DFT results

Calculations on Ga5AlAs6 (space group C222) (+2% biaxial strain in the (001) plane) with DFT-PBE yield a distance from aluminum to the furthest atom in its first coordination sphere of 2.502 Å and a lattice strain Δd/d$_0$ of the (001) planes of -1.795 %.
Calculations on Hf$_2$CuAl$_3$ (space group Cm) (biaxially strained by -1% in the (001) plane) with DFT-PBEsol yield a distance from aluminum to the furthest atom in its first coordination sphere of 2.975 Å and a lattice strain Δd/d$_0$ of the (001) planes of 0.677 %.
With DFT-PBEsol, we obtain for AlScTa2O8 (space group P2) (at 8 GPa) a distance from aluminum to the furthest atom in its first coordination sphere of 1.959 Å and a relative volume variation of -3.661 %.
Calculations on RuCuAl$_4$ (space group P2$_1$/m) ([001] axis strained uniaxially by +3%) with DFT-PBEsol yield a distance from aluminum to the furthest atom in its first coordination sphere of 3.128 Å.